{"formula": "TiTaV₂O₆", "sg": "P1", "xc": "r²SCAN+U", "mean Bader charge (Ti) [e]": 2.04, "mean Bader charge (Ta) [e]": 2.91, "mean Bader charge (V) [e]": 1.59, "mean Bader charge (O) [e]": -1.35}